| formula | symmetry | method | exfoliation energy per unit area [meV/Å²] | per-atom exfoliation energy [meV per atom] | single-layer ionization energy (IE) [eV] |
|---|---|---|---|---|---|
| ClOYb | R-3m | r2SCAN+rVV10 | 14.0 | 28 | 7.66 |